Simulation summary

Calculations on ordered In2Ge0.5Si0.5S2 (P3m1) with HSE06 hybrid DFT yield a formation energy from the elements of -0.50 eV atom⁻¹.